BiZnPTe (R-3m), +0.5% biaxial strain in the (0001) plane by PET-OMat-S+D3(BJ) (machine-learned potential) → energy relative to the unstrained structure 0.336 meV/atom, average in-plane normal stress (+ tensile, − compressive) 0.449 GPa
triclinic SnAu2H8 (P-1), -0.8% uniaxial deformation along [100] by rev-vdW-DF2 → energy relative to the unstrained structure 0.140 meV/atom, uniaxial stress σ (positive in tension) -0.247 GPa
monoclinic XeC2O4F2 (C2/m), ε_biax = -4.5% in the (100) plane by r2SCAN+D3(BJ) → energy relative to the unstrained structure 4.488 meV/atom, average in-plane normal stress (+ tensile, − compressive) -0.679 GPa
infinite-layer LaNiO2, +2.4% uniaxial deformation along [001] by DFT-PBEsol (remark: doubtful) → energy relative to the unstrained structure 5.001 meV/atom, uniaxial stress σ (positive in tension) 5.280 GPa
C4H5BrClN3 (P-1), +1.5% biaxial strain in the (001) plane by r2SCAN+D3(BJ) → energy relative to the unstrained structure 0.331 meV/atom, average in-plane normal stress (+ tensile, − compressive) 0.307 GPa
tetragonal Ag2CoSnS4 (I-4), ε_biax = -1% in the (001) plane by MACE-MPA-0 (machine-learned potential) → energy relative to the unstrained structure 0.609 meV/atom, average in-plane normal stress (+ tensile, − compressive) -0.434 GPa
orthorhombic La2CuO4 (lanthanum copper oxide) (Cmce), +2.25% [001]/[100] shear strain by SevenNet-0 (machine-learned potential) → energy relative to the unstrained structure 1.560 meV/atom, σ_shear 1.590 GPa
rhombohedral Hg2Cd3Te5 (R3m), ε_biax = +1% in the (11-20) plane by DFT-PBEsol → energy relative to the unstrained structure 1.250 meV/atom, average in-plane normal stress (+ tensile, − compressive) 0.653 GPa
tetragonal Cu4Zn5 (I4/mmm), ε_biax = +2% in the (001) plane by DFT-r2SCAN (remark: doubtful) → energy relative to the unstrained structure 2.218 meV/atom
1T-palladium diselenide, +2.4% uniaxial deformation along [0001] by MACE-MPA-0 (machine-learned potential) → energy relative to the unstrained structure 1.035 meV/atom, uniaxial stress σ (positive in tension) 0.607 GPa
rhombohedral Ba4CaTe5 (R-3m), (0001)-plane biaxial strain: +3%, cell clamped out of plane by DFT-r2SCAN → energy relative to the unstrained structure 15.26 meV/atom, average in-plane normal stress (+ tensile, − compressive) 1.922 GPa
L12 TiCo3, +1.6% uniaxial deformation along [111] by CHGNet 0.3.0 (machine-learned potential) → energy relative to the unstrained structure 1.311 meV/atom, uniaxial stress σ (positive in tension) 2.359 GPa
tetragonal SrCu4Sn2 (I4/mcm), ε_biax = +1.2% in the (001) plane by PET-MAD-S 1.6 (machine-learned potential) → energy relative to the unstrained structure 2.565 meV/atom, average in-plane normal stress (+ tensile, − compressive) 1.824 GPa
monoclinic Pb2BiTaO6 (C2/m), ε_biax = -3% in the (100) plane by MACE-MPA-0 (machine-learned potential) → energy relative to the unstrained structure 20.28 meV/atom, average in-plane normal stress (+ tensile, − compressive) -7.201 GPa
Pb7STe6 (C2/m), +1% biaxial strain in the (001) plane by GFN1-xTB (tight binding) → energy relative to the unstrained structure 2.259 meV/atom, average in-plane normal stress (+ tensile, − compressive) 1.253 GPa
monoclinic LaY3Ge2Mo2O16 (C2), (010)-plane biaxial strain: +3%, cell clamped out of plane by DFT-PBEsol → energy relative to the unstrained structure 23.04 meV/atom, average in-plane normal stress (+ tensile, − compressive) 9.386 GPa
B2 RuGa, ε_biax = -0.75% in the (001) plane by PET-OMAD-S (machine-learned potential) → energy relative to the unstrained structure 1.290 meV/atom, average in-plane normal stress (+ tensile, − compressive) -2.110 GPa
CO2-III (Cmce), +2.25% biaxial strain in the (010) plane, other dimensions held by PET-MAD-S 1.6+D3(BJ) (machine-learned potential) → energy relative to the unstrained structure 0.985 meV/atom, average in-plane normal stress (+ tensile, − compressive) 0.446 GPa
monoclinic AgCdAlTe3 (Cm), ε_biax = +1.6% in the (001) plane by DFT-r2SCAN → energy relative to the unstrained structure 2.797 meV/atom, average in-plane normal stress (+ tensile, − compressive) 0.896 GPa
rhombohedral Ga4Al3SbAs6 (R3m), +1.5% [11-20]/[0001] shear strain by DFT-r2SCAN → energy relative to the unstrained structure 0.637 meV/atom, σ_shear 0.576 GPa
trigonal Ga4Al2As3Bi3 (P3m1), +5.4% [11-20]/[0001] shear strain by optPBE-vdW → energy relative to the unstrained structure 5.752 meV/atom, σ_shear 1.165 GPa
GeSi5 (P-3m1), +1% uniaxial strain along [0001] by DFT-PBEsol → energy relative to the unstrained structure 1.083 meV/atom, uniaxial stress σ (positive in tension) 1.698 GPa
monoclinic PdAu2 (C2/m), -3.6% axial strain along [010] at fixed cross-section by DFT-r2SCAN (remark: doubtful) → energy relative to the unstrained structure 14.12 meV/atom
orthorhombic GeH3Cl (monochlorogermane) (Cmc21), ε_biax = -1% in the (001) plane by rVV10 → energy relative to the unstrained structure 0.156 meV/atom, average in-plane normal stress (+ tensile, − compressive) -0.164 GPa
In4NPSb2 (R3m), +1.5% biaxial strain in the (0001) plane by MACE-MPA-0 (machine-learned potential) → energy relative to the unstrained structure 3.189 meV/atom, average in-plane normal stress (+ tensile, − compressive) 1.213 GPa
monoclinic CuBiO2 (P21/m), ε_biax = -2.25% in the (001) plane by DFT-PBEsol → energy relative to the unstrained structure 4.955 meV/atom, average in-plane normal stress (+ tensile, − compressive) -2.019 GPa
orthorhombic V3PtB4 (Pmmm), ε_biax = +3% in the (001) plane by PET-OMAD-S (machine-learned potential) → energy relative to the unstrained structure 20.93 meV/atom, average in-plane normal stress (+ tensile, − compressive) 11.01 GPa
rhombohedral KNaBeGeCl6 (R3), ε_biax = -1% in the (0001) plane by PET-OMat-S+D3(BJ) (machine-learned potential) (remark: doubtful: it relaxed to a cell whose proportions differ from the given one's by over 8%) → energy relative to the unstrained structure 0.347 meV/atom, average in-plane normal stress (+ tensile, − compressive) -0.208 GPa
trigonal InSbSSe2 (P3m1), +1% axial strain along [11-20] at fixed cross-section by DFT (LDA) → energy relative to the unstrained structure 0.463 meV/atom, uniaxial stress σ (positive in tension) 0.900 GPa, direction-averaged hole mass m_h (harmonic mean) 0.501 m_e
trigonal W2SSe2Te (P3m1), ε_biax = -0.8% in the (0001) plane by SevenNet-0+D3(BJ) (machine-learned potential) → energy relative to the unstrained structure 1.658 meV/atom, average in-plane normal stress (+ tensile, − compressive) -1.655 GPa
orthorhombic Nb12InAl3 (Pmmm), +0.75% uniaxial deformation along [010] by DFT-r2SCAN → energy relative to the unstrained structure 0.334 meV/atom, uniaxial stress σ (positive in tension) 1.356 GPa
Ba5V5O14 (P-3m1), +1% biaxial strain in the (0001) plane by PET-OMat-S (machine-learned potential) → energy relative to the unstrained structure 1.755 meV/atom, average in-plane normal stress (+ tensile, − compressive) 1.806 GPa